HSE06 predicts that the V_O–Na_Zn pair in zincite (OZn) (charge 0, spin 1/2, about Cs symmetry, nucleus: Zn with 3 O at 1.93 Å, 3.36 Å from the atom with the most spin) (remark: this charge is never the stable one; the isotropic part lacks core polarization) has an a_iso(⁶⁷Zn) of 66.1 MHz and a ⁶⁷Zn anisotropic hyperfine constant b (A∥ = a + 2b) of 5.82 MHz.